Computed values

Calculations on a neutral Sb interstitial in In4PSb3 in R3m (32-atom cell, from the pure elements) with r2SCAN+SOC (remark: doubtful: it includes the strain energy of another functional's geometry) yield a defect formation energy of 2.30 eV.

With SevenNet-0 (machine-learned potential), we obtain for neutral In_Pt (site 1 of 3) in Pt5In2 in Cccm, orthorhombic (Pt-rich environment, 28 atoms per supercell) a defect formation energy of 0.86 eV.

With HSE, we obtain for neutral Mg_Sr in BaSrMgTaO6 in F-43m, cubic (40-atom cell, μ_i = μ_i(pure element)) (remark: doubtful: it includes the strain energy of another functional's geometry) a defect formation energy of 2.37 eV.

Calculations on neutral Zn_Cd in Cd2SnZn2Te5 in Cm, monoclinic (30-atom cell, μ_i = μ_i(pure element)) with MACE-MPA-0+D3(BJ) (machine-learned potential) yield a defect formation energy of -0.02 eV.

Calculations on neutral V_H (site 2 of 2) in CsH4MnO2F4 in C2/c, monoclinic (24-atom cell, μ_i = μ_i(pure element)) with r²SCAN (remark: doubtful: it includes the strain energy of another functional's geometry) yield a defect formation energy of 1.52 eV.

With SCAN, we obtain for neutral V_O in CsO4Br in I4_1/amd, tetragonal (24-atom cell, μ_i = μ_i(pure element)) (remark: doubtful: it includes the strain energy of another functional's geometry) a defect formation energy of -0.53 eV.

Calculations on neutral V_N (next to 1 Al, 4 Sc and 1 Y) in Y3Sc4AlN8 in P2, monoclinic (32-atom cell, μ_i = μ_i(pure element)) with r²SCAN (remark: doubtful) yield a defect formation energy of 3.64 eV.

Calculations on neutral V_Cu in PdCu3 in P6_3/mmc, hexagonal (Pd-rich environment, 24 atoms per supercell) with mBEEF (remark: doubtful: it includes the strain energy of another functional's geometry) yield a defect formation energy of 0.99 eV.

Calculations on neutral Si_i in Si5C in P2/m, monoclinic (C-rich environment, 24 atoms per supercell) with r²SCAN yield a defect formation energy of 1.66 eV.

Calculations on neutral Al_Sb in InAlPSb in P3m1, trigonal (36-atom cell, μ_i = μ_i(pure element)) with PET-OMat-S (machine-learned potential) yield a defect formation energy of 0.92 eV.

Calculations on neutral H_i in Cd2ZnSSe2 in P3m1, trigonal (36-atom cell, μ_i = μ_i(pure element)) with PBEsol+D3(BJ) (remark: doubtful: it includes the strain energy of another functional's geometry) yield a defect formation energy of 1.83 eV.

Calculations on neutral V_Cl (site 1 of 2) in potassium calcium chloride in Cmcm, orthorhombic (30-atom cell, μ_i = μ_i(pure element)) with r2SCAN+D4 yield a defect formation energy of 5.06 eV.

With SOGGA, we obtain for a neutral Co vacancy (next to 5 Ga and 3 Mn) in MnCo3Ga2 in P-3m1 (36-atom cell, from the pure elements) (remark: doubtful: it includes the strain energy of another functional's geometry) a defect formation energy of 1.27 eV.

With r²SCAN, we obtain for a neutral Ga interstitial in La8Ga2Si in P-1 (33-atom cell, from the pure elements) a defect formation energy of -0.82 eV.

With GGA-PBEsol, we obtain for neutral V_As (site 1 of 3) in In4GaAs5 in I-4m2, tetragonal (30-atom cell, μ_i = μ_i(pure element)) a defect formation energy of 2.44 eV.

Calculations on neutral He_i in YLuS3 in Cmcm, orthorhombic (30-atom cell, μ_i = μ_i(pure element)) with r²SCAN yield a defect formation energy of 1.26 eV.